crystal; space group; functional; remark; result
RbTlTeSe₄; Cm, No. 8; DFT (r2SCAN); -; "mass density 5.480 g/cc; average nearest-neighbor distance ⟨d_NN⟩ 2.731 angstrom; length of lattice vector a 10.87 angstrom; unit cell dimension b 8.694 angstrom; c-axis length 5.210 angstrom; lattice parameter β (conventional cell) 115.5 deg"
Ga₃AlSbAs₃; Pmm2, No. 25; GFN1-xTB (tight binding); without LO-TO splitting; ω_max(Γ) 335 cm^-1